Simulation summary

Crystal & Space group & Functional & Theoretical band gap [eV] \\
\hline
LuZrZnCd & I4/mmm & HSE12s & 0.00 \\